First-principles data

| Crystal | Symmetry | Functional | σ_abs/V for a small spherical nanoparticle in water at λ = 400–700 nm [μm²/μm³] | σ_abs/V for a small spherical nanoparticle in water at λ = 700–1350 nm [μm²/μm³] |
|---|---|---|---|---|
| ordered Ta0.5Nb2.5Sn | P-4m2 | DFT-r2SCAN | 11 | 4.5 |
| hexagonal Sb2Te | P-3m1 | r2SCAN+rVV10 | 7.2 | 1.9 |
| CoCaC | P2_1/c | DFT-r2SCAN | 17 | 5.2 |
| Ir4Hf3Mg | R-3m | DFT-r2SCAN | 14 | 7.6 |
| Ti6O | Cmmm | DFT-r2SCAN | 12 | 4.0 |
| BiCuPd2 | P4/mmm | DFT-r2SCAN | 17 | 4.0 |
| GaAuAg6 | P4/mmm | DFT-r2SCAN | 30 | 1.6 |
| Ti2Ta2Zn | Fmmm | DFT-r2SCAN | 16 | 5.0 |
| ZnRh2NiSc4 | R-3m | DFT-r2SCAN | 21 | 7.5 |
| In4Pt2RhBa | R-3m | DFT-r2SCAN | 24 | 5.5 |
| Fe5MoTi2B2 | P4/mbm | DFT-r2SCAN | 7.1 | 1.7 |
| CoLu4B13 | P4/mnc | DFT-r2SCAN | 17 | 7.2 |